r²SCAN+rVV10 run on KNaBe2F6 (space group Cm, no. 8) finished: frequency of the softest optical mode at the Brillouin-zone center = -51 cm⁻¹, max. Gamma-point phonon frequency (incl. LO/TO splitting) = 1025 cm⁻¹
r²SCAN+rVV10 run on NaAsS2 (space group C2/c, no. 15) finished: frequency of the softest optical mode at the Brillouin-zone center = 47 cm⁻¹, max. Gamma-point phonon frequency (incl. LO/TO splitting) = 382 cm⁻¹
r²SCAN+rVV10 run on rubidium tribromide (RbBr3) (space group Cmcm, no. 63) finished: frequency of the softest optical mode at the Brillouin-zone center = -38 cm⁻¹, max. Gamma-point phonon frequency (incl. LO/TO splitting) = 228 cm⁻¹
PBEsol run on Ca3Y6Cu5Si5 (space group P-6m2, no. 187) finished: frequency of the softest optical mode at the Brillouin-zone center = 29 cm⁻¹, frequency of the highest optical mode at q = 0 neglecting LO–TO splitting = 353 cm⁻¹, vibrational frequency of calcium moving in phase with its own copies = 78 cm⁻¹
r²SCAN+rVV10 run on magnesium sulphide (MgS) (space group F-43m, no. 216) finished: frequency of the softest optical mode at the Brillouin-zone center = 340 cm⁻¹, max. Gamma-point phonon frequency (incl. LO/TO splitting) = 437 cm⁻¹, mean polar phonon frequency = 340 cm⁻¹
r²SCAN+rVV10 run on TlLuSe2 (space group R-3m) finished: frequency of the softest optical mode at the Brillouin-zone center = 43 cm⁻¹, max. Gamma-point phonon frequency (incl. LO/TO splitting) = 201 cm⁻¹, mean polar phonon frequency = 73 cm⁻¹
r²SCAN+rVV10 run on thallium tetrachloroaurate (TlAuCl4) (space group C2/m, no. 12) finished: frequency of the softest optical mode at the Brillouin-zone center = 37 cm⁻¹, max. Gamma-point phonon frequency (incl. LO/TO splitting) = 361 cm⁻¹
r²SCAN+rVV10 run on Bi4Re2O13 (space group Pc, no. 7) finished: frequency of the softest optical mode at the Brillouin-zone center = 24 cm⁻¹, max. Gamma-point phonon frequency (incl. LO/TO splitting) = 1000 cm⁻¹, minimum principal static dielectric constant ε_s,min = 11.33
PBEsol run on rocksalt zirconium mononitride (space group Fm-3m, no. 225) finished: frequency of the softest optical mode at the Brillouin-zone center = 501 cm⁻¹, frequency of the highest optical mode at q = 0 neglecting LO–TO splitting = 501 cm⁻¹
r²SCAN+D4 run on BiAsTe2S (space group P3m1, no. 156) finished: frequency of the softest optical mode at the Brillouin-zone center = 46 cm⁻¹, max. Gamma-point phonon frequency (incl. LO/TO splitting) = 243 cm⁻¹, mean polar phonon frequency = 62 cm⁻¹
r²SCAN+D4 run on LaTeBr (space group Pmmn, no. 59) finished: frequency of the softest optical mode at the Brillouin-zone center = 27 cm⁻¹, max. Gamma-point phonon frequency (incl. LO/TO splitting) = 185 cm⁻¹
r²SCAN+rVV10 run on Tl2Se3 (space group C2/c) finished: frequency of the softest optical mode at the Brillouin-zone center = -36 cm⁻¹, max. Gamma-point phonon frequency (incl. LO/TO splitting) = 245 cm⁻¹
r²SCAN+rVV10 run on TlICl (space group I4/mmm, no. 139) finished: frequency of the softest optical mode at the Brillouin-zone center = 24 cm⁻¹, max. Gamma-point phonon frequency (incl. LO/TO splitting) = 191 cm⁻¹
r²SCAN+rVV10 run on CsSb2ClF6 (space group Imm2) finished: frequency of the softest optical mode at the Brillouin-zone center = -45 cm⁻¹, max. Gamma-point phonon frequency (incl. LO/TO splitting) = 577 cm⁻¹
r²SCAN+rVV10 run on anti-K2NiF4-type Ca4Sb2O finished: frequency of the softest optical mode at the Brillouin-zone center = 84 cm⁻¹, max. Gamma-point phonon frequency (incl. LO/TO splitting) = 399 cm⁻¹, mean polar phonon frequency = 107 cm⁻¹
r²SCAN+D4 run on YBi2O3Cl3 (space group C2/m, no. 12) finished: frequency of the softest optical mode at the Brillouin-zone center = 76 cm⁻¹, max. Gamma-point phonon frequency (incl. LO/TO splitting) = 567 cm⁻¹, minimum principal static dielectric constant ε_s,min = 10.12